First-principles data

amorphous InGaZnO4 generated with a cooling rate of 270 K/ps, O atom (neighbours Zn at 2.00 Å (which has 4 O), In at 2.04 Å (5 O), Ga at 2.04 Å (5 O), In at 2.33 Å (5 O); 2.92 Å from the defect) at an O vacancy (charge 0; the missing O was bonded to 2 In and 2 Zn; nearest metals Zn at 1.7 Å, In at 1.9 Å, In at 2.1 Å, Zn at 2.6 Å and Zn at 3.2 Å) / HSE06 on r2SCAN geometries (remark: such values missed their lab check; a learned potential made the glass) / quadrupole coupling C_Q of ¹⁷O: -2.98 MHz / field-gradient asymmetry η: 0.50